{"compound": "monoclinic AgAuS4", "space_group": "#13", "system": "(010) face, Ag termination above 2 S", "method": "r2SCAN", "shift of the outer Ag atoms toward the vacuum, relative to the slab midplane [Å]": -0.71}
{"compound": "triclinic Ni3Fe4(PO4)6", "space_group": "#2", "system": "(010) face, half a plane of O termination above half a plane of O and FeO", "method": "r²SCAN+U", "shift of the outer O atoms toward the vacuum, relative to the slab midplane [Å]": -0.12}
{"compound": "matsubaraite (Sr4Ti5Si4O22)", "space_group": "#12", "system": "(20-1) face, half a plane of Ti termination above 2 O", "method": "r2SCAN", "shift of the outer Ti atoms toward the vacuum, relative to the slab midplane [Å]": -0.33}
{"compound": "rhombohedral V3Mo3Sb2", "space_group": "#155", "system": "(10-11) face, half a plane of V termination above VMoSb", "method": "r2SCAN", "shift of the outer V atoms toward the vacuum, relative to the slab midplane [Å]": -0.37}